Simulation summary

When V$_{\mathrm{P}}$ in zinc-blende GaP (F$\bar{4}$3m, cubic) (charge 0, spin 1/2, about Cs symmetry, nucleus: P with 4 Ga at 2.35 to 2.39 Å, 4.54 Å from the atom with the most spin, mean of 2 alike) is calculated with HSE06 (remark: this charge is never the stable one; the isotropic part lacks core polarization), the ³¹P HFC A$_{xx}$ (principal value of smallest magnitude) is 51.7 MHz, the ³¹P A-tensor principal component of second-largest magnitude is 52.5 MHz and the largest-magnitude principal value of the ³¹P hyperfine tensor is 79.2 MHz.
We ran HSE06 on a H$_{\mathrm{i}}$-P$_{\mathrm{Si}}$ pair in beta-Si$_{3}$N$_{4}$ (charge -1, spin 1/2, about C1 symmetry, nucleus: P with 2 N at 1.74 to 1.76 Å, part of the defect and with the most spin) (remark: this charge is never the stable one; the isotropic part lacks core polarization) and found that its ³¹P HFC A$_{xx}$ (principal value of smallest magnitude) is 15.8 MHz, its ³¹P A-tensor principal component of second-largest magnitude is 43.8 MHz and its largest-magnitude principal value of the ³¹P hyperfine tensor is 851 MHz.
When a P$_{\mathrm{Si}}$-C$_{\mathrm{O}}$ pair in quartz (SiO$_{2}$) (P3$_{2}$21, trigonal) (charge 0, spin 1/2, about C1 symmetry, nucleus: P with 3 O at 1.57 to 1.58 Å and 1 C at 1.64 Å, part of the defect, 1.64 Å from the atom with the most spin) is calculated with HSE06 (remark: the isotropic part lacks core polarization), the ³¹P HFC A$_{xx}$ (principal value of smallest magnitude) is -81.0 MHz, the ³¹P A-tensor principal component of second-largest magnitude is -121 MHz and the largest-magnitude principal value of the ³¹P hyperfine tensor is -128 MHz.
We ran HSE06 on V$_{\mathrm{In}}$ in zinc-blende InP (F$\bar{4}$3m, cubic) (charge -1, spin 1, about C2v symmetry, nucleus: P with 4 In at 2.56 to 2.57 Å, 4.09 Å from the atom with the most spin, mean of 4 alike) (remark: a lower, rearranged state exists; the ground state is unsure; the isotropic part lacks core polarization) and found that its ³¹P HFC A$_{xx}$ (principal value of smallest magnitude) is 8.12 MHz, its ³¹P A-tensor principal component of second-largest magnitude is 8.46 MHz and its largest-magnitude principal value of the ³¹P hyperfine tensor is 31.6 MHz.